According to transition-state theory on HSE06-D3(BJ)//r2SCAN+rVV10, tetrakis(ethylmethylamido)hafnium adsorbed on a full inhibitor layer of butylphosphonic acid (bound by BuPO3H2 + OH* → PC4H10O3* + H2O; 3.4 per nm²) on a-SiO₂ slab with 4.1 surface OH per nm² (supercell area 1.45 nm², p_gas = 10 Pa) (remark: not checked against measurements; one patch of a glass that a learned potential made; the slab has a lower form; with estimated vibrations) has a log10 of the equilibrium fractional coverage by the intact molecule, ignoring reactions (250 °C) of -7.8.